## Ru(EtCp) adsorbed on Ru/Si-terminated CsCl-type RuSi(110)
rev-vdW-DF2 results
d_min(Ru–Si), adsorbate Ru to surface Si: 2.38 Å
shortest bond from adsorbate Ru to surface Ru: 2.49 Å
maximum C-C bond length within the adsorbate: 1.52 Å
longest ruthenium-carbon bond length in the adsorbate: 2.27 Å